First-principles data

* NbTa₆C₇ [Immm, orthorhombic], -0.5% biaxial strain in the (001) plane: GGA-PBEsol density of states within about 0.4 eV of the Fermi energy 0.315 states/eV per atom, strain energy E_s 1.262 meV per atom, average in-plane stress (σ_xx + σ_yy)/2 (tensile > 0) -3.643 GPa
* NbW₃S₄Te₄ [P3m1, trigonal]: PBE+D3(BJ) (remark: doubtful) density of states within about 0.4 eV of the Fermi energy 0.264 states/eV per atom
* Ti₃HfSi₄ [Pm, monoclinic], +0.75% shear strain between [100] and [010]: r²SCAN density of states within about 0.4 eV of the Fermi energy 0.350 states/eV per atom, strain energy E_s 0.410 meV per atom, stress in shear 1.143 GPa
* Zn₄TeO₇ [F4̄3m, cubic]: revPBE+D3(BJ) (remark: doubtful) density of states within about 0.4 eV of the Fermi energy 0.051 states/eV per atom
* Ga₄In₂N₃As₃ [P3m1, trigonal]: LAK density of states within about 0.4 eV of the Fermi energy 0.272 states/eV per atom
* GeBiGa₃Te₇ [P3m1, trigonal], +0.75% biaxial strain in the (0001) plane: rVV10 (remark: doubtful: the average over energy may be far from the value at the Fermi level itself, and can even change the other way) density of states within about 0.4 eV of the Fermi energy 0.468 states/eV per atom
* FeSb [Cmcm, orthorhombic]: GGA-PBEsol density of states within about 0.4 eV of the Fermi energy 0.836 states/eV per atom, largest single-site spin moment (m_max) 1.440 μB
* Nb₂Ti₄CN₅ [P3̄m1, trigonal], on the lattice of Hf4Nb2CN5: PW91 density of states within about 0.4 eV of the Fermi energy 0.427 states/eV per atom
* Al₆Ti₅Rh [P4/mmm, tetragonal]: GGA-PBE density of states within about 0.4 eV of the Fermi energy 0.781 states/eV per atom
* ReMo₃S₈ [Pmm2, orthorhombic], -1.5% uniaxial strain along [100]: optB88-vdW density of states within about 0.4 eV of the Fermi energy 0.228 states/eV per atom
* Ni₅Ir₂CoSi₈ [Pm, monoclinic]: r²SCAN density of states within about 0.4 eV of the Fermi energy 0.278 states/eV per atom
* MnS₂ [Pa3̄, cubic], -0.75% uniaxial strain along [111]: GGA-PBEsol density of states within about 0.4 eV of the Fermi energy 0.636 states/eV per atom, spin polarization P close to the Fermi level -94.55 %, largest single-site spin moment (m_max) 1.108 μB, strain energy E_s 0.532 meV per atom, axial stress under uniaxial loading (tensile positive) -1.548 GPa [expt.: unstrained MnS2 (pyrite, Pa-3): ordered moment = 5 μB (for Mn)]
* HfW₃S₈ [P6̄m2, hexagonal], -2% biaxial strain in the (0001) plane: PBE+D3(BJ) density of states within about 0.4 eV of the Fermi energy 0.118 states/eV per atom, strain energy E_s 13.14 meV per atom, average in-plane stress (σ_xx + σ_yy)/2 (tensile > 0) -5.827 GPa
* Ta₅Ge₃ [I4/mcm, tetragonal], +1.5% biaxial strain in the (001) plane, other dimensions held: GGA-PBE density of states within about 0.4 eV of the Fermi energy 0.404 states/eV per atom, strain energy E_s 10.52 meV per atom, average in-plane stress (σ_xx + σ_yy)/2 (tensile > 0) 6.553 GPa
* Y2HgP2Br2 [R3m]: DFT-LDA (remark: doubtful) density of states within about 0.4 eV of the Fermi energy 0.146 states/eV per atom
* ReMo₂SnS₈ [P3m1, trigonal]: r²SCAN density of states within about 0.4 eV of the Fermi energy 0.229 states/eV per atom